[LAK on r2SCAN geometries] amorphous In2O3, O atom (of a hydroxyl; neighbours In at 2.19 Å (which has 6 O), In at 2.32 Å (6 O), In at 2.43 Å (7 O); H at 0.976 Å; 0.98 Å from the defect) at interstitial H (charge +1; as a hydroxyl; nearest metals In at 2.4 Å, In at 2.7 Å, In at 2.7 Å, In at 2.8 Å and In at 2.8 Å) (remark: such values missed their lab check; a learned potential made the glass): ¹⁷O quadrupolar coupling constant C_Q = -5.69 MHz, electric-field-gradient (EFG) asymmetry η = 0.55
[rev-vdW-DF2] amorphous HfO2 with 6.7 OH per nm², band of the O-H stretch of hydrogen-bonded OH bonded to two Hf (the higher in wavenumber of 2 such; one mode per cell) at the reacting site after the step O-HfCl3* + H2O → O-HfCl2(OH)* + HCl (earlier: HfCl4 binds at O-H and loses Cl as HCl), 1.2 nm² cell (remark: such values missed their lab check in r2SCAN+rVV10; one small patch, and a learned potential made the glass; the product may have lower forms): wave number (harmonic) = 3381 1/cm
[RPBE//rev-vdW-DF2] the reaction CHNH* → HCN* + H* on Al/Cu-terminated θ-CuAl2(101) (remark: not checked against measurements): reaction energy E_rxn, non-interacting separate adsorbates = 0.34 eV
[HSE06 on r2SCAN geometries] a-Ga₂O₃, Ga atom (bonded to 4 O; 3.37 Å from the defect) at an O vacancy holding one H (charge -1; as H on metal; the missing O was bonded to 3 Ga; nearest metals Ga at 1.6 Å, Ga at 1.9 Å, Ga at 2.1 Å, Ga at 3.2 Å and Ga at 3.4 Å) (remark: such values missed their lab check; a learned potential made the glass; metals trap two of the electrons; the sign means little, as η is near 1): ⁷¹Ga NMR quadrupolar coupling parameter C_Q = -12.1 MHz
[HISS] missing Se atom near the interface between an amorphous Al₂O₃ overlayer and monolayer WSe₂, distance 1.5 Å from interface 2 into the WSe₂ monolayer, site bonded to 3 W atoms (remark: one site in one model; not converged with the cell's size; the same calculation in HSE06 missed its lab check): disproportionation energy U_eff for 2 D^q → D^(q+1) + D^(q−1), q = -1 = 0.71 eV
[DD-PBE0 on HSE06 geometries] diamond cubic Si (Fd-3m), Ge on Si's site next to Te on Si's site, charge +1, spin 1/2, about C3v symmetry, nucleus: Si with 4 Si at 2.36 Å, 4.47 Å from the atom with the most spin, mean of 3 alike (remark: probably depends on the cell's size; sensitive to the k-mesh; the isotropic part lacks core polarization): ²⁹Si a_iso = -15.4 MHz, b(²⁹Si) (A∥ = a + 2b) = 0.09 MHz
[HSE06 hybrid DFT] zinc-blende GaAs (F-43m), Mg on Ga's site next to N on As's site, in its lowest form at each charge: formation energy change ΔE_form at the VBM for defect charge -1 and a -1.5% hydrostatic change in cell volume = -170 meV, formation energy change ΔE_form at the VBM for defect charge -1 and a +1.5% hydrostatic change in cell volume = 160 meV, strain-induced change in formation energy of the defect in charge state -1 with the Fermi level at the valence band maximum, most favourable orientation, (001) biaxial strain of -2% = -358 meV, strain-induced change in formation energy of the defect in charge state -1 with the Fermi level at the valence band maximum, most favourable orientation, (001) biaxial strain of +2% = 93 meV, E_form(ε = -1%) − E_form(ε = 0), uniaxial σ ∥ [110], q = -1, EF = EV, lowest-energy orientation = -134 meV, E_form(ε = +1%) − E_form(ε = 0), uniaxial σ ∥ [110], q = -1, EF = EV, lowest-energy orientation = 16 meV
[ωB97X-D3(BJ)] gaseous SnMe3(NiPr2), name: (diisopropylamido)trimethyltin: zero point energy (ZPE) = 8.292 eV
[GGA-PBEsol] α-cristobalite SiO₂(101) with a single-silanol density of 4.9 nm⁻², band of the O-H stretch of weakly hydrogen-bonded OH bonded to Si (the higher in wavenumber of 2 such; 2 modes per cell) at the reacting site before the step O-H* + GaMe3 → O-GaMe2* + CH4, 1.6 nm² supercell (remark: not checked against measurements): IR band intensity per simulation cell (electric field along the surface normal) = 3.4 km/mol
[r2SCAN meta-GGA] hexagonal ZrB₂ (P6/mmm, no. 191), AlB₂ prototype, [0001] tensile loading, all other stresses zero: smallest Christoffel matrix eigenvalue ρv² over all directions at 25% tensile strain = 52.4 GPa
[r2SCAN+rVV10//rev-vdW-DF2] H abstraction from adsorbed Ru(acac)2(CO)₂, giving Ru(CH₃C(O)CHC(CH₂)O)(acac)(CO)₂* and H*, on ruthenium(0001) bearing a CO precoverage of 5.7 nm⁻², 1.59 nm² cell, acac: acetylacetonate (remark: the same calculation in rev-vdW-DF2 missed its lab check on clean surfaces' barriers; any barrier to entering the layer is left out; the top lies below the separated reactants or products): apparent activation barrier, referenced to the gas-phase reactant = -3.57 eV
[r2SCAN ΔSCF on r2SCAN+rVV10 geometries] AlN (0001) face with adsorbed fluorine (F/top-layer Al atomic ratio = 0.75), surface Al atom (bonded to 3 N, and to Br of the adsorbate; 1.7 Å below the adsorbate-free surface's top heavy atom) beside reacted HBr (split into Br (on Al) and H (on F)), areal coverage of 1.00 per square nanometer (remark: its lab check passed, but had no case like this; the slab has an unscreened polarization field; the slab's own field lowers the top's lines by roughly 0.55 eV against the substrate's; its calibration, in a metal, may not carry over; other products may be lower): EB(Al 2p3/2) (adsorbate-free surface E_vac = 0, calibrated to one experimental line) = 80.31 eV